β-Ga2O3 (C2/m), defect pair of Li on the Ga site and Ti on the Ga site, charge +1, spin 1, on the Ga site with 4 O at a mean 1.84 Å and the Ga site with 6 O at a mean 2.00 Å, about C1 symmetry; DD-PBE0 on HSE06 geometries; net spin on all the Ga atoms -0.04 electrons; net spin on all the Li atoms -0.01 electrons; net spin on all the O atoms 2.05 electrons; net spin on all the Ti atoms 0.00 electrons